Simulation summary

Crystal & Case & Theory & Sn–O(leaving group) distance [Å] & Magnitude of the imaginary wavenumber [cm-1] & Incipient Sn–F bond length [Å] & Forming bond–leaving group bond angle [°] \\
\hline
1st TS of Sn-O scission in SnO₂ wet etching (etchant HF, water solvent, cluster model Sn(OH)₃-OSn(OH)₃) & 1 further explicit water, etchant at 1 mol/L, a path on which the metal first binds the new group; at this point: Sn-F forms and H transfer & B3LYP-D4/C-PCM & 2.043 & 35 & 2.989 & 77 \\